Computed values

## PbSb2O6-type calcium metaantimonate (space group P-31m)
r2SCAN results
band gap pressure coefficient: 38.9 meV/GPa
calculated ∂Eg/∂(ln V): -3.77 eV
calculated direct-gap volume deformation potential aV: -2.77 eV
incompressibility K: 96.9 GPa

## Ba(NO3)Cl (space group Pnma)
r2SCAN results
band gap pressure coefficient: -34.7 meV/GPa
calculated ∂Eg/∂(ln V): 1.23 eV
calculated direct-gap volume deformation potential aV: 1.23 eV
incompressibility K: 35.4 GPa

## Ba2CaBi2 (space group Ibam)
r2SCAN+rVV10 results
band gap pressure coefficient: -66.1 meV/GPa
calculated ∂Eg/∂(ln V): 1.78 eV
calculated direct-gap volume deformation potential aV: 1.78 eV
incompressibility K: 26.9 GPa

## LiTaO2 (space group P63/mmc)
r2SCAN results
band gap pressure coefficient: 4.7 meV/GPa
calculated ∂Eg/∂(ln V): -0.78 eV
calculated direct-gap volume deformation potential aV: -0.78 eV
incompressibility K: 165 GPa

## BaGe2S5 (space group Fd-3m)
r2SCAN+rVV10 results
band gap pressure coefficient: -47.3 meV/GPa
calculated ∂Eg/∂(ln V): 1.60 eV
calculated direct-gap volume deformation potential aV: 1.60 eV
incompressibility K: 33.8 GPa

## KTiF4 (space group Pnma)
r2SCAN+U results
band gap pressure coefficient: 5.4 meV/GPa
calculated ∂Eg/∂(ln V): -0.19 eV
calculated direct-gap volume deformation potential aV: -0.19 eV
d ln M/d ln V: 0.02
incompressibility K: 35.3 GPa

## Mg8Mn3O11 (space group R-3m)
r2SCAN+U results
band gap pressure coefficient: 28.1 meV/GPa
calculated ∂Eg/∂(ln V): -4.62 eV
calculated direct-gap volume deformation potential aV: -4.66 eV
d ln M/d ln V: 0.09
incompressibility K: 164 GPa

## NaTc12Br25 (space group P-1)
r2SCAN+rVV10 results
band gap pressure coefficient: -52.8 meV/GPa
calculated ∂Eg/∂(ln V): 0.81 eV
calculated direct-gap volume deformation potential aV: 0.79 eV
incompressibility K: 15.3 GPa